Compound & Symmetry & Functional & Computed VBM–CBM gap [eV] \\
\hline
Cs2SiP2 & Ibam & DD-r²SCANH+SOC & 2.61 \\